amorphous indium gallium zinc oxide (In:Ga:Zn = 2:1:1 in atomic ratio) with interstitial fluorine, fluoride when the charge is -1, F bridging Zn, Zn and In at 2.10, 2.19 and 2.26 Å respectively, Fermi level at the CB minimum, μ_F taken from ½F₂
functional: DD-PBE0
remark: a learned potential made the glass; not checked against measurements; one site in one model
E_f (q = -1): -3.31 eV

the gas-phase reaction Zn(dmae)2 → Zn(dmae) + dmae, dmae: 2-dimethylaminoethoxo
functional: PBE0-D3(BJ)
remark: not checked against measurements
bond strength as the dissociation enthalpy at T = 298 K: 382.5 kJ mol⁻¹
ΔrS(298 K, 1 bar): 222 J/(mol K)

MoP (P-6m2), free-standing 1.12 nm thick (10-10) film, 8 atomic layers, unlike faces with the top one P-terminated, with 9.7 N atoms/nm² adsorbed in an ordered layer on the top face, 300 K, current along [0001], by projection on atomic spheres
functional: DFT-r2SCAN
remark: the adsorbed layer is unstable against desorbing as molecules
proportion of the total ballistic conductance G_bal in the nitrogen adlayer: 7.5 %
proportion of the total ballistic conductance G_bal in atomic plane 1 from the top (a plane of phosphorus): 7.9 %
proportion of the total ballistic conductance G_bal in atomic plane 2 from the top (a plane of molybdenum): 22.8 %
proportion of the total ballistic conductance G_bal in atomic plane 3 from the top (a plane of phosphorus): 1.3 %
proportion of the total ballistic conductance G_bal in atomic plane 4 from the top (a plane of molybdenum): 19.1 %
proportion of the total ballistic conductance G_bal in atomic plane 5 from the top (a plane of phosphorus): 1.1 %

reactant complex of the gas-phase abstraction Ru(cymene)(chd) + H → Ru(cyclo[CH2CHCHCHCHCH])(cymene) + H2, doublet; chd: 1,3-cyclohexadiene, cymene: p-cymene
functional: r2SCAN-D4//ωB97X-D3(BJ)
remark: not checked against measurements
298 K enthalpy referenced to the isolated reactants: -95.1 kJ mol⁻¹

gas-phase DEA channel RuCl(CO) + e⁻ → RuCl⁻ + CO
functional: CCSD(T)//ωB97X-D3(BJ)
remark: not checked against measurements; a ground state's spin is unsure
thermochemical threshold at 0 K: 0.35 eV

low-density a-InGaZnO₄ model with ρ = 5.53 g·cm⁻³, O atom (neighbours Ga at 1.85 Å (which has 4 O), Ga at 1.89 Å (3 O), Zn at 2.01 Å (4 O); 2.94 Å from the defect) at an O vacancy (charge +1; the missing O was bonded to 1 In and 2 Ga; nearest metals Ga at 1.7 Å, In at 1.8 Å, Ga at 2.5 Å, Zn at 3.4 Å and In at 3.4 Å)
functional: HSE06 on r2SCAN geometries
remark: a learned potential made the glass; this form is never the stable one in HSE06
s-orbital spin population in the atom's PAW sphere: 0.010 electrons
p spin population ρp inside the atom's PAW sphere: 0.059 electrons

Ge(100)-(2×1), with one H on each dimer atom, PCl3 adsorbed, 1.28 nm² cell
functional: optB88-vdW//r2SCAN+rVV10
remark: not checked against measurements
molecular adsorption energy (negative if bound): -0.41 eV

the gas-phase reaction SiMe3(NiPr2) → SiMe3 + NiPr2
functional: a collision-limit estimate on PBE0-D3(BJ)
remark: not checked against measurements
log10 of an upper bound on the high-pressure rate constant in s⁻¹ at 200 °C: -19.6
log10 of an upper bound on the high-pressure rate constant in s⁻¹ at 300 °C: -12.7
log10 of an upper bound on the high-pressure rate constant in s⁻¹ at 400 °C: -7.8

a-In–Ga–Zn–O with cation ratio In:Ga:Zn = 2:1:2, In atom (neighbours O at 2.08, 2.09, 2.12, 2.24 and 2.29 Å; nearest metal Zn at 3.15 Å; 4.44 Å from the defect) at an O vacancy (charge +1; the missing O was bonded to 3 In and 1 Ga; nearest metals Ga at 1.8 Å, In at 2.4 Å, In at 2.4 Å, In at 2.5 Å and Ga at 3.6 Å)
functional: LAK on r2SCAN geometries
remark: not checked against measurements; a learned potential made the glass; the isotropic part lacks core polarization; this form is never the stable one in HSE06
¹¹⁵In isotropic hyperfine coupling constant: 61.0 MHz
principal ¹¹⁵In hyperfine coupling constant of least magnitude: 60.0 MHz
middle eigenvalue of the In-115 hyperfine matrix (ordered by magnitude): 60.7 MHz
largest-magnitude eigenvalue of the In-115 hyperfine matrix: 62.3 MHz

amorphous indium gallium zinc oxide (In:Ga:Zn = 3:1:1 in atomic ratio) with interstitial oxygen, site optimized at q = 0 to a peroxide unit, with In neighbors 2.26, 2.29 and 2.31 Å from one O and 2.27 and 2.28 Å from the other
functional: DFT-r2SCAN
remark: a learned potential made the glass; not checked against measurements, and a related check on crystals missed; a single hole may be bound too weakly; one site in one model
trap depth Ec − Et (-1/0): -0.01 eV
trap depth Ec − Et (-2/-1): 0.15 eV
trap level Et − Ev (-1/0): 0.96 eV
trap level Et − Ev (-2/-1): 0.80 eV

O-precovered Ru(0001) (0.25 ML, hcp sites, 2×2), Xe atom (bonded to Ru of the surface) of reacted XeF2 (split into Xe (on Ru) and 2 × F (on Ru)), areal coverage of 0.99 per square nanometer
functional: PBEsol ΔSCF on r2SCAN+rVV10 geometries
remark: not checked against measurements; other products may be lower
work-function-corrected Xe 3d5/2 binding energy shift vs. Xe with 2 bonded F neighbours in XeF₂ vapour (Φ of the adsorbate-free surface added): -4.32 eV

an adatom of K on free-standing monolayer GaS
functional: r2SCAN+rVV10
remark: a carrier spreads over the cell; such values missed their lab check
trap level Et − Ev (0/+1): 2.41 eV
trap depth Ec − Et (0/+1): 0.40 eV
(+1/0) charge transition level relative to the vacuum level: -4.09 eV
trap level Et − Ev (-1/0): 2.71 eV
trap depth Ec − Et (-1/0): 0.09 eV
(0/-1) charge transition level relative to the vacuum level: -3.78 eV